Calculated properties

Y2SSe2 (Immm, No. 71), (010)-oriented surface, 5.6-Å-thick slab / PBEsol / surface energy γ: 0.43 J/m²
Pt4NiAu (P4/mmm), (101) surface, 10.7 Å film / EAM (force field) / surface energy γ: 2.26 J/m²
Zr4WZn3 (P4/mmm), (110) surface, 11.8 Å film / PBEsol / surface energy γ: 1.96 J/m²
SnCuAg2 (Pmmn, No. 59), (100)-oriented surface, 4.6-Å-thick slab / r2SCAN / surface energy γ: 0.76 J/m²
IrKS2 (P-3m1, No. 164), (11-20)-oriented surface, 7.3-Å-thick slab / HSE06 / surface energy γ: 0.91 J/m²
BiCuYb (P63mc, No. 186), (10-10)-oriented surface, 11.9-Å-thick slab / r2SCAN / surface energy γ: 1.00 J/m²
Ni2Ru2Mo (I4mm, No. 107), (110)-oriented surface, 3.7-Å-thick slab / r2SCAN+rVV10 / surface energy γ: 2.98 J/m²
GaIn8Mg6 (R-3, No. 148), (0001)-oriented surface, 12.2-Å-thick slab / LDA (remark: doubtful: it includes the strain energy of another functional's geometry) / surface energy γ: 0.53 J/m²
perovskite NiLaO3 (R-3c, No. 167), (11-20)-oriented surface, 5.4-Å-thick slab / AM05 (remark: doubtful: it includes the strain energy of another functional's geometry) / surface energy γ: 1.18 J/m²
Ag4YLa5 (P4/mmm, No. 123), (101)-oriented surface, 11.0-Å-thick slab / r2SCAN / surface energy γ: 1.00 J/m²
AgCu9 (P4/m), (101) surface, 12.2 Å film / r2SCAN+D3(BJ) (remark: doubtful: it includes the strain energy of another functional's geometry) / surface energy γ: 2.27 J/m²
SnCsF3 (Pnma, No. 62), (010)-oriented surface, 9.0-Å-thick slab / LDA (remark: doubtful: it includes the strain energy of another functional's geometry) / surface energy γ: 0.25 J/m²